First-principles data

[r2SCAN with half a core hole] InGaZnO4 (amorphous, low density, 4.75 g/cm³), mean spectrum of 8 random O atoms, sample 2, generated by quenching, no defect introduced, smeared by 1 eV, energy axis anchored to the peak position measured for ZnO (remark: not checked against measurements; a learned potential made the glass): peak cross-section of the O K-edge absorption (the only peak) = 1.06 Mb